Calculated properties

Compound & System & Functional & Remark & ⁷¹Ga quadrupole coupling constant (C_Q) [MHz] \\
\hline
underdense amorphous InGaZnO$_4$ of density 4.75 g/cm³ & Ga atom (bonded to 4 O at 1.81 to 1.93 Å), melt-quench model no. 1, without defects & HSE06 on r2SCAN geometries & such values missed their lab check; a learned potential made the glass & 18.9 \\